Q: What does hybrid DFT (HSE06) give for InTaO₃ [C2/m]?
A: The calculated Eg is 2.50 eV.